| compound | space group | theory | remark | result |
|---|---|---|---|---|
| CaRuSn | P4/nmm | r2SCAN meta-GGA | - | calculated bandgap energy 0.00 eV |
| YLuHf4C3N3 | P2/m | rMS-RPBEl | doubtful: it includes the strain energy of another functional's geometry | mixing enthalpy with respect to P2/m Y2Hf4C3N3 and P2/m Lu2Hf4C3N3 10.50 meV/atom |